Computed values

Na2CaGe6O14 (C2) was studied in r²SCAN shifted to the HSE06 gap, where its long-wavelength refractive index equals 1.74, its high-frequency relative permittivity equals 3.02, its 589 nm refractive index equals 1.76, its Δn(λ → ∞) equals 0.049, its 589 nm birefringence equals 0.051 and its Abbe number (νd) equals 49.
Within r²SCAN+U shifted to the HSE06 gap, Ta2Mn2Ba6Na2O17 (P-3m1) is found to have a long-wavelength refractive index of 1.97, a high-frequency relative permittivity of 3.90, a 589 nm refractive index of 2.02, a Δn(λ → ∞) of 0.050, a 589 nm birefringence of 0.057 and an Abbe number (νd) of 26.
KCuPuS3 (Cmcm) was studied in r²SCAN shifted to the HSE06 gap, where its long-wavelength refractive index equals 2.65, its high-frequency relative permittivity equals 7.00, its 589 nm refractive index equals 3.30, its Δn(λ → ∞) equals 0.702, its 589 nm birefringence equals 1.369 and its absorption threshold for vertical transitions at α = 1 μm⁻¹ equals 1.67 eV.
Within r²SCAN shifted to the HSE06 gap + SOC, the bismuth scandium selenide Bi3ScSe6 (P2_1/m) is found to have a long-wavelength refractive index of 3.95, a high-frequency relative permittivity of 15.6, a 589 nm refractive index of 4.73, a Δn(λ → ∞) of 0.243, a 589 nm birefringence of 1.164 and an absorption threshold for vertical transitions at α = 1 μm⁻¹ of 0.88 eV.
Na4HgI4 (I4/m) was studied in r²SCAN+rVV10 shifted to the HSE06 gap, where its long-wavelength refractive index equals 1.86, its high-frequency relative permittivity equals 3.45, its 589 nm refractive index equals 1.92, its Δn(λ → ∞) equals 0.013, its 589 nm birefringence equals 0.019 and its Abbe number (νd) equals 20.
InVO8Se2 (Pm) was studied in r²SCAN shifted to the HSE06 gap, where its long-wavelength refractive index equals 2.01, its high-frequency relative permittivity equals 4.06, its 589 nm refractive index equals 2.09, its Δn(λ → ∞) equals 0.276, its 589 nm birefringence equals 0.349 and its Abbe number (νd) equals 15.
Within r²SCAN shifted to the HSE06 gap, Tl4UO11C3 (C2/c) is found to have a long-wavelength refractive index of 1.90, a high-frequency relative permittivity of 3.59, a 589 nm refractive index of 1.94, a Δn(λ → ∞) of 0.096, a 589 nm birefringence of 0.113 and an Abbe number (νd) of 28.
Within r²SCAN+rVV10 shifted to the HSE06 gap, SiAsCl (R3m) is found to have a long-wavelength refractive index of 2.44, a high-frequency relative permittivity of 5.97, a 589 nm refractive index of 2.61, a Δn(λ → ∞) of 0.340, a 589 nm birefringence of 0.465 and an Abbe number (νd) of 11.
Within r²SCAN shifted to the HSE06 gap, WLaO4Br (C2/m) is found to have a long-wavelength refractive index of 1.91, a high-frequency relative permittivity of 3.63, a 589 nm refractive index of 1.95, a Δn(λ → ∞) of 0.123, a 589 nm birefringence of 0.136 and an Abbe number (νd) of 31.
the rubidium lead bromide Rb2PbBr4 (Pbam) was studied in r²SCAN shifted to the HSE06 gap + SOC, where its long-wavelength refractive index equals 1.87, its high-frequency relative permittivity equals 3.51, its 589 nm refractive index equals 1.95, its Δn(λ → ∞) equals 0.046, its 589 nm birefringence equals 0.058 and its Abbe number (νd) equals 15.
Within r²SCAN shifted to the HSE06 gap, the strontium zirconium titanium oxide Sr5ZrTi4O15 (P4/mmm) is found to have a long-wavelength refractive index of 2.16, a high-frequency relative permittivity of 4.68, a 589 nm refractive index of 2.24, a Δn(λ → ∞) of 0.012, a 589 nm birefringence of 0.012 and an Abbe number (νd) of 21.
C11H12Cl2 (P-1) was studied in r²SCAN+rVV10 shifted to the HSE06 gap, where its long-wavelength refractive index equals 1.66, its high-frequency relative permittivity equals 2.77, its 589 nm refractive index equals 1.68, its Δn(λ → ∞) equals 0.053, its 589 nm birefringence equals 0.057 and its Abbe number (νd) equals 53.